* ZrTi2NiPd3As4 (No. 6): r²SCAN shortest Ni–As distance 2.33 Å, shortest Pd–As distance 2.42 Å, shortest Ti–As distance 2.58 Å, shortest Zr–As distance 2.73 Å
* Y2FeAlO6 (P21/c): HSE theoretical direct band gap 3.83 eV
* CaAg (Cmcm): r²SCAN wavelength of the reflectance dip 740 nm, reflectance at the dip 67 %
* ZrNiCuAl intermetallic (No. 186): r²SCAN free-carrier plasma frequency 2.98 eV, square root of the mean-square Fermi velocity 3.18 ×10⁵ m/s, product of resistivity and mean free path 19.6 ×10⁻¹⁶ Ω m², smallest intraband plasma frequency 2.03 eV, largest principal plasma frequency 3.35 eV, product of bulk resistivity and mean free path (ρ0λ) along the optimal axis 16.0 ×10⁻¹⁶ Ω m²
* Y3Co4Ga2 intermetallic (No. 12): r²SCAN rigidity modulus 32.8 GPa, modulus of elasticity in tension 88.0 GPa, negative ratio of transverse to axial strain 0.34, density 6.48 g/cm³, inverse volume compressibility 90.3 GPa, universal anisotropy index (5G_V/GR + KV/KR − 6) 2.8
* yttrium vanadium nitride (YVN2) (No. 194): HSE theoretical band gap 0.87 eV
* silicon monotelluride (SiTe) (No. 8): r2SCAN+rVV10 effective mass of electrons 0.44 mₑ
* barium silver tantalum oxide (Ba3AgTa2O9) (No. 12): r²SCAN avg. Bader vol. (Ag) 13.9 Å^3, avg. Bader vol. (Ba) 22.3 Å^3, avg. Bader vol. (Ta) 9.0 Å^3, avg. Bader vol. (O) 13.2 Å^3
* Zr3RuRh2Ga3 intermetallic (No. 189): r²SCAN 400–700 nm absorption cross section per volume of a sphere in water in the small-particle limit 8.6 μm²/μm³, 700–1350 nm absorption cross section per volume of a sphere in water in the small-particle limit 6.3 μm²/μm³
* zirconium vanadium aluminum nitride (Zr2VAlN) (No. 123): r²SCAN absolute value of the nuclear quadrupole coupling constant of vanadium 13.6 MHz, highest ν_NQR(V) 2.92 MHz, electric field gradient (EFG) Vzz at aluminum nuclei -0.53 ×10²¹ V/m², EFG asymmetry parameter η at the Al site 0.00, absolute value of the nuclear quadrupole coupling constant of aluminum 1.87 MHz, highest ν_NQR(Al) 0.560 MHz
* Ba2Te2S5 (P-1): r2SCAN+rVV10 shifted to the HSE06 gap n at 589 nm along the indicatrix axis 34° from the crystallographic c axis 1.67, refractive index at 589 nm for light polarized at 40° to b 2.33, refractive index at 589 nm in a direction 18° from the a axis 3.05
* ruthenium titanium germanide (Ru2TiGe) (No. 123): r²SCAN shortest Ru–Ge distance 2.62 Å, shortest Ru–Ti distance 2.62 Å
* RuRh2Ga3 intermetallic (No. 164): r²SCAN 400–700 nm absorption cross section per volume of a sphere in water in the small-particle limit 15 μm²/μm³, 700–1350 nm absorption cross section per volume of a sphere in water in the small-particle limit 7.9 μm²/μm³
* lanthanum iron rhodium germanide (LaFeRhGe2) (No. 119): r²SCAN La 5d contribution to N(EF) in states per eV per La atom 0.34, La 4f contribution to N(EF) in states per eV per La atom 0.053, Fe 3d contribution to N(EF) in states per eV per Fe atom 0.84, Rh 4d contribution to N(EF) in states per eV per Rh atom 0.49, Ge 4s contribution to N(EF) in states per eV per Ge atom 0.019, Ge 4p contribution to N(EF) in states per eV per Ge atom 0.17
* lanthanum chromium germanide (LaCrGe3) (No. 194): r²SCAN logarithmic derivative of the magnetic moment with respect to volume 1.43, inverse volume compressibility 76.5 GPa
* C3H8CaNO7P (No. 4): r2SCAN+rVV10 bulk modulus divided by modulus of rigidity 1.71, P-wave velocity VP 5.63 km s⁻¹, shear sound velocity 3.23 km s⁻¹, Debye sound velocity vD 3.59 km s⁻¹, Debye temperature 514 K, minimum lattice thermal conductivity κ_min 1.6 W/(m K)